Relaxed structures from a DFT study of HI adsorbed on Si-terminated NiSi2(111) precovered with 6.9 I per nm²

They can include metastable forms and reference structures, such as a clean host or a free molecule. Learned potentials proposed many of the starting structures, and made any amorphous part.

A slab (HI9Ni36Si72), relaxed in rev-vdW-DF2 with the first 54 atoms held:
118
Lattice="11.5344 0 0 -5.7672 9.9891 0 0 0 30" pbc="T T F"
Si 0 2.22 6
Si 3.845 2.22 6
Si 7.69 2.22 6
Si -1.922 5.55 6
Si 1.922 5.55 6
Si 5.767 5.55 6
Si -3.845 8.879 6
Si 0 8.879 6
Si 3.845 8.879 6
Ni 1.922 1.11 6.785
Ni 5.767 1.11 6.785
Ni 9.612 1.11 6.785
Ni 0 4.44 6.785
Ni 3.845 4.44 6.785
Ni 7.69 4.44 6.785
Ni -1.922 7.769 6.785
Ni 1.922 7.769 6.785
Ni 5.767 7.769 6.785
Si 0 0 7.57
Si 3.845 0 7.57
Si 7.69 0 7.57
Si -1.922 3.33 7.57
Si 1.922 3.33 7.57
Si 5.767 3.33 7.57
Si -3.845 6.659 7.57
Si 0 6.659 7.57
Si 3.845 6.659 7.57
Si 1.922 1.11 9.139
Si 5.767 1.11 9.139
Si 9.612 1.11 9.139
Si 0 4.44 9.139
Si 3.845 4.44 9.139
Si 7.69 4.44 9.139
Si -1.922 7.769 9.139
Si 1.922 7.769 9.139
Si 5.767 7.769 9.139
Ni 0 0 9.924
Ni 3.845 0 9.924
Ni 7.69 0 9.924
Ni -1.922 3.33 9.924
Ni 1.922 3.33 9.924
Ni 5.767 3.33 9.924
Ni -3.845 6.659 9.924
Ni 0 6.659 9.924
Ni 3.845 6.659 9.924
Si 0 2.22 10.709
Si 3.845 2.22 10.709
Si 7.69 2.22 10.709
Si -1.922 5.55 10.709
Si 1.922 5.55 10.709
Si 5.767 5.55 10.709
Si -3.845 8.879 10.709
Si 0 8.879 10.709
Si 3.845 8.879 10.709
Si -1.897 3.314 12.296
Si 1.95 3.314 12.296
Si 5.792 3.315 12.284
Si -3.821 6.644 12.296
Si 0.025 6.645 12.301
Si 3.872 6.643 12.296
Si -5.739 9.973 12.299
Si -1.897 9.976 12.296
Si 1.949 9.975 12.296
Ni 0.028 2.201 13.034
Ni 3.876 2.207 13.037
Ni 7.713 2.206 13.036
Ni -1.898 5.532 13.039
Ni 1.951 5.533 13.039
Ni 5.794 5.529 13.037
Ni -3.817 8.863 13.037
Ni 0.027 8.867 13.039
Ni 3.875 8.864 13.034
Si 1.956 1.097 13.831
Si 5.795 1.094 13.844
Si 9.634 1.097 13.832
Si 0.026 4.422 13.831
Si 3.873 4.423 13.843
Si 7.717 4.423 13.844
Si 5.795 7.746 13.831
Si -1.895 7.753 13.832
Si 1.951 7.755 13.831
Si 0.047 2.191 15.497
Si 3.899 2.198 15.475
Si 7.727 2.198 15.472
Si -1.878 5.522 15.502
Si 1.971 5.521 15.501
Si 5.813 5.514 15.475
Si -3.8 8.853 15.502
Si 0.046 8.855 15.502
Si 3.893 8.853 15.497
Ni 1.974 1.085 16.084
Ni 5.815 1.085 16.109
Ni 9.656 1.085 16.082
Ni 0.048 4.41 16.084
Ni 3.894 4.411 16.108
Ni 7.735 4.411 16.109
Ni -1.876 7.742 16.086
Ni 1.971 7.742 16.084
Ni 5.815 7.737 16.084
Si 5.815 3.302 16.95
Si -1.87 3.296 16.964
Si 1.965 3.297 16.963
Si -3.799 6.638 16.963
Si 0.048 6.631 16.97
Si 3.894 6.639 16.963
Si -5.719 9.961 16.966
Si -1.882 9.96 16.963
Si 1.978 9.96 16.964
I 3.928 0.027 19.432
I 7.7 0.029 19.434
I 2.039 3.306 19.433
I 9.592 3.306 19.434
I 0.049 6.631 19.439
I 3.924 6.569 19.433
I 7.708 6.574 19.432
I -5.72 9.962 19.434
H 5.816 3.3 19.826
I 5.817 3.301 21.467

A slab (HI9Ni36Si72), relaxed in rev-vdW-DF2 with the first 54 atoms held:
118
Lattice="11.5344 0 0 -5.7672 9.9891 0 0 0 30" pbc="T T F"
Si 0 2.22 6
Si 3.845 2.22 6
Si 7.69 2.22 6
Si -1.922 5.55 6
Si 1.922 5.55 6
Si 5.767 5.55 6
Si -3.845 8.879 6
Si 0 8.879 6
Si 3.845 8.879 6
Ni 1.922 1.11 6.785
Ni 5.767 1.11 6.785
Ni 9.612 1.11 6.785
Ni 0 4.44 6.785
Ni 3.845 4.44 6.785
Ni 7.69 4.44 6.785
Ni -1.922 7.769 6.785
Ni 1.922 7.769 6.785
Ni 5.767 7.769 6.785
Si 0 0 7.57
Si 3.845 0 7.57
Si 7.69 0 7.57
Si -1.922 3.33 7.57
Si 1.922 3.33 7.57
Si 5.767 3.33 7.57
Si -3.845 6.659 7.57
Si 0 6.659 7.57
Si 3.845 6.659 7.57
Si 1.922 1.11 9.139
Si 5.767 1.11 9.139
Si 9.612 1.11 9.139
Si 0 4.44 9.139
Si 3.845 4.44 9.139
Si 7.69 4.44 9.139
Si -1.922 7.769 9.139
Si 1.922 7.769 9.139
Si 5.767 7.769 9.139
Ni 0 0 9.924
Ni 3.845 0 9.924
Ni 7.69 0 9.924
Ni -1.922 3.33 9.924
Ni 1.922 3.33 9.924
Ni 5.767 3.33 9.924
Ni -3.845 6.659 9.924
Ni 0 6.659 9.924
Ni 3.845 6.659 9.924
Si 0 2.22 10.709
Si 3.845 2.22 10.709
Si 7.69 2.22 10.709
Si -1.922 5.55 10.709
Si 1.922 5.55 10.709
Si 5.767 5.55 10.709
Si -3.845 8.879 10.709
Si 0 8.879 10.709
Si 3.845 8.879 10.709
Si -1.896 3.315 12.297
Si 1.95 3.314 12.301
Si 5.793 3.314 12.293
Si -3.82 6.644 12.299
Si 0.027 6.645 12.303
Si 3.871 6.644 12.297
Si -5.74 9.973 12.299
Si -1.896 9.973 12.298
Si 1.949 9.974 12.295
Ni 0.027 2.201 13.037
Ni 3.876 2.202 13.035
Ni 7.716 2.204 13.026
Ni -1.898 5.533 13.038
Ni 1.953 5.534 13.042
Ni 5.794 5.532 13.03
Ni -3.817 8.862 13.037
Ni 0.03 8.867 13.038
Ni 3.874 8.863 13.031
Si 1.953 1.095 13.833
Si 9.634 1.094 13.838
Si 0.026 4.423 13.833
Si 3.876 4.421 13.85
Si 7.714 4.42 13.843
Si 5.792 7.75 13.834
Si -1.892 7.754 13.833
Si 1.952 7.756 13.847
Si 5.799 1.096 13.86
Si 0.044 2.192 15.499
Si 3.894 2.19 15.486
Si 7.736 2.194 15.465
Si -1.881 5.521 15.501
Si 1.974 5.525 15.505
Si 5.81 5.522 15.479
Si -3.799 8.85 15.501
Si 0.048 8.858 15.495
Si 3.892 8.851 15.486
Ni 1.971 1.081 16.087
Ni 5.823 1.09 16.131
Ni 9.651 1.08 16.096
Ni 0.047 4.412 16.086
Ni 3.9 4.406 16.113
Ni 7.727 4.405 16.104
Ni -1.873 7.743 16.087
Ni 1.974 7.75 16.108
Ni 5.811 7.737 16.089
Si -1.878 3.299 16.967
Si 1.969 3.3 16.968
Si 5.814 3.302 16.974
Si -3.799 6.629 16.967
Si 0.049 6.631 16.97
Si 3.894 6.629 16.979
Si -5.723 9.96 16.966
Si -1.874 9.962 16.973
Si 1.971 9.964 16.978
I -1.883 3.3 19.444
I 1.954 3.283 19.441
I -3.797 6.622 19.438
I 0.046 6.623 19.443
I -5.739 9.946 19.438
I 3.902 6.588 19.475
I -1.897 9.948 19.451
I 1.959 9.954 19.579
H 6.689 1.725 19.663
I 5.801 3.3 19.724

A slab (HI9Ni36Si72), relaxed in rev-vdW-DF2 with the first 54 atoms held:
118
Lattice="11.5344 0 0 -5.7672 9.9891 0 0 0 30" pbc="T T F"
Si 0 2.22 6
Si 3.845 2.22 6
Si 7.69 2.22 6
Si -1.922 5.55 6
Si 1.922 5.55 6
Si 5.767 5.55 6
Si -3.845 8.879 6
Si 0 8.879 6
Si 3.845 8.879 6
Ni 1.922 1.11 6.785
Ni 5.767 1.11 6.785
Ni 9.612 1.11 6.785
Ni 0 4.44 6.785
Ni 3.845 4.44 6.785
Ni 7.69 4.44 6.785
Ni -1.922 7.769 6.785
Ni 1.922 7.769 6.785
Ni 5.767 7.769 6.785
Si 0 0 7.57
Si 3.845 0 7.57
Si 7.69 0 7.57
Si -1.922 3.33 7.57
Si 1.922 3.33 7.57
Si 5.767 3.33 7.57
Si -3.845 6.659 7.57
Si 0 6.659 7.57
Si 3.845 6.659 7.57
Si 1.922 1.11 9.139
Si 5.767 1.11 9.139
Si 9.612 1.11 9.139
Si 0 4.44 9.139
Si 3.845 4.44 9.139
Si 7.69 4.44 9.139
Si -1.922 7.769 9.139
Si 1.922 7.769 9.139
Si 5.767 7.769 9.139
Ni 0 0 9.924
Ni 3.845 0 9.924
Ni 7.69 0 9.924
Ni -1.922 3.33 9.924
Ni 1.922 3.33 9.924
Ni 5.767 3.33 9.924
Ni -3.845 6.659 9.924
Ni 0 6.659 9.924
Ni 3.845 6.659 9.924
Si 0 2.22 10.709
Si 3.845 2.22 10.709
Si 7.69 2.22 10.709
Si -1.922 5.55 10.709
Si 1.922 5.55 10.709
Si 5.767 5.55 10.709
Si -3.845 8.879 10.709
Si 0 8.879 10.709
Si 3.845 8.879 10.709
Si -1.897 3.315 12.297
Si 1.947 3.315 12.302
Si 5.794 3.314 12.296
Si -3.816 6.644 12.3
Si 0.025 6.646 12.296
Si 3.871 6.644 12.295
Si -5.743 9.973 12.296
Si -1.897 9.975 12.296
Si 1.947 9.975 12.283
Ni 0.024 2.202 13.04
Ni 3.874 2.204 13.041
Ni 7.718 2.2 13.034
Ni -1.894 5.534 13.039
Ni 1.949 5.537 13.039
Ni 5.798 5.534 13.035
Ni -3.818 8.862 13.036
Ni 0.031 8.866 13.033
Ni 3.867 8.864 13.033
Si 1.949 1.094 13.836
Si 5.796 1.093 13.841
Si 9.64 1.091 13.844
Si 0.029 4.423 13.837
Si 3.872 4.427 13.835
Si 7.717 4.417 13.829
Si -1.889 7.758 13.83
Si 1.949 7.753 13.845
Si 5.788 7.758 13.833
Si 0.044 2.191 15.506
Si 3.893 2.194 15.503
Si 7.737 2.186 15.47
Si -1.875 5.524 15.505
Si 1.967 5.524 15.503
Si 5.817 5.523 15.496
Si -3.8 8.853 15.499
Si 0.051 8.857 15.468
Si 3.881 8.854 15.466
Ni 1.971 1.082 16.091
Ni 5.819 1.081 16.105
Ni 9.657 1.077 16.11
Ni 0.046 4.411 16.093
Ni 3.894 4.417 16.09
Ni 7.738 4.407 16.081
Ni -1.871 7.747 16.082
Ni 1.967 7.743 16.112
Ni 5.808 7.745 16.084
Si 1.969 9.96 16.936
Si -1.879 3.304 16.971
Si 1.972 3.303 16.979
Si 5.817 3.306 16.959
Si -3.797 6.634 16.955
Si 0.039 6.633 16.97
Si 3.899 6.634 16.97
Si -5.717 9.955 16.973
Si -1.876 9.958 16.968
I 9.608 3.232 19.442
I 1.97 3.315 19.448
I 5.832 3.258 19.428
I -3.82 6.632 19.416
I 0.039 6.669 19.441
I -1.794 9.971 19.442
I 5.765 9.976 19.447
I 3.788 6.756 19.463
H 5.212 5.829 21.514
I 5.94 5.46 22.941
